With DFT (r2SCAN), we obtain for F on C's site in C [Fd-3m] (charge -1, 2 unpaired electrons) a smallest eigenvalue of the on-site force-constant matrix of F of 9.4 eV/Å², an on-site force constant of F along the intermediate principal axis of 9.4 eV/Å² and an on-site force constant of F along the stiffest direction of 45.9 eV/Å².
With ωB97X-D3(BJ), we obtain for gaseous C2F3⁺ (triplet, cation of: trifluorovinyl radical) (remark: a ground state's spin is unsure) a minimum stockholder (Hirshfeld) spin population at an individual C atom of 0.37 and a highest C Hirshfeld spin population of 1.17.
Calculations on an O atom (bonded to 4 In at 2.16 to 2.22 Å) in In-Ga-Zn oxide (amorphous, 2:1:1 metal atomic ratio) (defect-free, melt-quenched sample 3) with HSE06 on r2SCAN geometries (remark: such values missed their lab check; a learned potential made the glass) yield a ¹⁷O quadrupolar coupling constant C_Q of -1.26 MHz.
Calculations on the reaction Al(N(CH3)2)(Cp)* → Al(Cp)* + N(CH3)2* on Al-terminated RuAl(100) with rev-vdW-DF2 (remark: this method puts whole depositions too far uphill) yield a reaction energy with each species adsorbed separately of 0.85 eV.
With a mean-field microkinetic model on RPBE//rev-vdW-DF2 (worse than guessing on published processes), we obtain for thermal ALD of RuSi on Ru/Si-terminated CsCl-type RuSi(110) from Ru3(CO)12, then SiHCl3, then H2 (doses: 10 Pa for 2 s then 100 Pa for 10 s then 100 Pa for 10 s, with 5 s purges) (remark: this model missed its lab check; growth from the precursor alone may be false; the model has no sink for the precursor's carbon, so any that stays limits growth; unlimited, CVD-like growth from an endless supply of gas, off the film's composition) a net GPC (Ru, 400 °C) of 140000 atoms/nm² and a net GPC (Si, 400 °C) of 0.011 atoms/nm².
With DFT (r2SCAN), we obtain for an H atom (neighbours Ga at 1.69 Å (which has 4 O), In at 1.94 Å (5 O); nearest O at 2.55 and 2.56 Å) at an O vacancy holding one H (charge +1; as H on metal; the missing O was bonded to 1 In and 2 Ga; nearest metals Ga at 2.0 Å, In at 2.0 Å, Ga at 2.4 Å, Ga at 3.5 Å and Zn at 3.5 Å) in In-Ga-Zn oxide (amorphous, 2:3:1 metal atomic ratio) (remark: such values missed their lab check, which had only other elements; a learned potential made the glass) a nuclear quadrupole coupling constant C_Q of ²H of 0.066 MHz and an EFG tensor asymmetry of 0.21.
With r2SCAN+rVV10, we obtain for hydroxylated wurtzite ZnO(0001) with 5.6 bridging OH per nm², after replacing 5.5 OH per nm² by F (surface area of 1.08 nm² per cell) (remark: the polar slab has an unscreened field) a vacuum-referenced valence-band maximum (VBM) of the slab of -6.82 eV and a lowest unoccupied state of the slab, referenced to the vacuum level of -5.18 eV.
Calculations on the V_Y defect in Al3Y [P63/mmc, hexagonal] with PBEsol + dilute-defect thermodynamics (remark: the same calculation in r2SCAN missed its lab check on diffusion in compounds) yield an effective formation energy at 300 °C in the stoichiometric crystal of 1.90 eV, an apparent activation energy of defect formation at 300 °C for a 0.2 at.% Al excess of 0.70 eV and an apparent activation energy of defect formation at 300 °C for a 0.2 at.% Y excess of 3.78 eV.
With DD-r2SCAN, we obtain for the N_O defect in GaInO4Zn [P2/m, monoclinic] (ordered cation arrangement, at the O site with 3 In and 1 Zn nearest neighbours, mean distance 2.12 Å, net magnetization 1 μB in charge state +4 and 2 μB in charge state +3, metastable structure in charge state +3) (remark: it has rearranged away from the named sites; one charge is never the lowest (negative U); an unsure charge correction) an E(+4/+3) - E_VBM of 3.02 eV and an E_CBM - E(+4/+3) of 1.06 eV.
Calculations on F-substituted anatase TiO2 with 4 F on the O sublattice and 1 vacancy on the Ti sublattice per 16 f.u. (relaxed to zero stress, lowest-energy configuration sampled, SG C2, axes as in ideal anatase, a ≤ b) with DFT-PBEsol (remark: the same calculation in r2SCAN+rVV10 missed its lab check) yield a soft phonon frequency for polarization along a of 247 cm⁻¹, a frequency of the b-polarised soft phonon of 247 cm⁻¹, a soft phonon frequency for polarization along c of 319 cm⁻¹, a soft-mode dielectric strength normalised to the sum over all polar phonons (E ∥ a) of 0.15, a relative contribution of the soft mode to the lattice dielectric constant along b of 0.15 and a fraction of the c-axis ionic permittivity due to the soft mode of 0.36.
Calculations on the etch step (*Si)2(*SiH)GeH + HF(g) → (*Si)(*SiH)GeHF + *SiH (HF breaking the Ge-Si back bond) on Si0.5Ge0.5(100) (2×1) reconstruction with one H on each atom of the dimers (Ge site with initial d(Ge–H) = 1.54 Å and d(Ge–Si) = 2.40, 2.41, 2.44 Å, 1.22 nm² supercell) with transition-state theory on rev-vdW-DF2//r2SCAN+rVV10 (remark: r2SCAN+rVV10 missed its lab check on barriers; a lower path may exist; one random arrangement of the alloy) yield a log10 r (r in s⁻¹ per free site) from the gas phase at 1 Torr, 25 °C of -21.1, a log10 r (r in s⁻¹ per free site) from the gas phase at 1 Torr, 250 °C of -10.6, a log10 r (r in s⁻¹ per free site) from the gas phase at 1 Torr, 600 °C of -5.0, a log10(k/s⁻¹) from the adsorbed state at 25 °C of -14.8 and a log10(k/s⁻¹) from the adsorbed state at 250 °C of -3.3.
Calculations on RhH on the mixed aluminum/rhodium-terminated RhAl (110) surface with r2SCAN+rVV10//rev-vdW-DF2 (remark: the same calculation in rev-vdW-DF2 missed its lab check) yield an energy of formation from Rh(s) and H2(g) of 0.50 eV.
With PBE0-D3(BJ)//ωB97X-D3(BJ), we obtain for the reaction ZrFCl3(g) + e⁻ → ZrCl3⁻(g) + F(g) (remark: not checked against measurements; a ground state's spin is unsure) a thermodynamic threshold energy at 0 K of 5.08 eV.
Calculations on an ordered monolayer of the amine C10H6F17N (R-NH2 → RNH2*, R = 1H,1H,2H,2H-perfluorodecyl) on (-111) face of bare monoclinic HfO2 (surface density 2.29 molecules per nm², 1 in each cell) with BEEF-vdW on rev-vdW-DF2 geometries (remark: this kind of calculation missed its lab check; such changes were mostly too negative) yield a work function shift ΔΦ on coating (vacuum-level step, excluding band bending) of -0.63 eV.
With CCSD(T)//ωB97X-D3(BJ), we obtain for the gas-phase ligand exchange MoF6 + SiH3N(CH3)2 → Mo(N(CH3)2)F5 + SiH3F (remark: not checked against measurements) a heat of reaction ΔH at 298 K of -120.4 kJ/mol.
Calculations on Ir3Sn7 [Im-3m] (r2SCAN structure) with DFT-PBEsol yield a ballistic conductance per unit area across the (001) plane of 0.0879 ×10¹⁵ S/m², a ballistic conductance per unit area across the (110) plane of 0.0844 ×10¹⁵ S/m² and a ballistic conductance per unit area across the (111) plane of 0.0851 ×10¹⁵ S/m².
With DFT (r2SCAN), we obtain for an O atom (bonded to 2 In and 1 Ga; 3.64 Å from the defect) at an O vacancy holding two H (charge +2; as one H on metal and a hydroxyl; the missing O was bonded to 3 In and 1 Ga; nearest metals In at 2.1 Å, Ga at 2.1 Å, In at 2.4 Å, In at 2.6 Å and In at 3.3 Å) in indium gallium oxide (amorphous, 2 In per 1 Ga) (remark: such values missed their lab check; a learned potential made the glass) a ¹⁷O quadrupolar coupling constant C_Q of 5.13 MHz and an EFG tensor asymmetry of 0.44.
Calculations on an O atom (bonded to 2 Ga and 2 Zn; 3.81 Å from the defect) at interstitial H (charge +1; as a hydroxyl; nearest metals Ga at 2.4 Å, Ga at 2.6 Å, Zn at 2.6 Å, Zn at 2.6 Å and Zn at 2.6 Å) in amorphous Ga-Zn oxide (Ga:Zn = 1:1) with LAK on r2SCAN geometries (remark: such values missed their lab check; a learned potential made the glass; includes a lasting rearrangement of the glass) yield a ¹⁷O quadrupolar coupling constant C_Q of 2.53 MHz.
With ωB97M(2) with measured sublimation enthalpies, we obtain for iridium deposition via IrH(PF3)4(g) + 9/2 N2O(g) → Ir(s) + 4 POF3(g) + 9/2 N2(g) + 1/2 H2O(g) (remark: the same calculation in ωB97M-V missed its lab check) a ΔH_298K for the reaction of -13.97 eV.
Calculations on benzoic acid adsorbed on amorphous SiO2 with 4.1 OH per 100 Å² of surface (1.45 nm² periodic slab, gas held at 10 Pa) with transition-state theory on HSE06-D3(BJ)//r2SCAN+rVV10 (remark: not checked against measurements; one patch of a glass that a learned potential made; the slab has a lower form) yield a log10 θ_mol,eq (fractional, non-reactive) at 250 °C of -1.1.
Calculations on the gas-phase dissociative electron attachment e⁻ + InMe(SH) → InMe + SH⁻ with ωB97M-V//ωB97X-D3(BJ) (remark: not checked against measurements) yield a thermodynamic threshold energy at 0 K of -0.44 eV.
Calculations on CH2CNHC on the (111) surface of nickel with rev-vdW-DF2 (remark: this method missed its lab check) yield an E_form (ref. CH4(g), NH3(g), H2(g)) of 4.25 eV.
With transition-state theory on optB88-vdW//r2SCAN+rVV10, we obtain for the reaction [C4H9S]* + MoO2Cl2 → Cl* + [C4H9S]MoO2Cl at a full inhibitor layer of butanethiol (bound by BuSH → C4H9S* + ½ H2; 6.1 per nm²), less one molecule per cell, on pristine Cu(111) (1.48 nm² periodic slab, gas held at 10 Pa) (remark: not checked against measurements; with estimated vibrations) an Arrhenius activation energy for desorption of the gaseous product at 400 °C of 1.25 eV and a 400 °C desorption rate constant of the gaseous product, as log10(k/s⁻¹) of 8.9.
With HSE06 on r2SCAN geometries, we obtain for an O atom (bonded to 2 Ga and 1 Zn at 1.83 to 1.94 Å) in In-Ga-Zn oxide (amorphous, 1:3:2 metal atomic ratio) (defect-free, melt-quenched sample 7) (remark: such values missed their lab check; a learned potential made the glass) a ¹⁷O quadrupolar coupling constant C_Q of 5.90 MHz.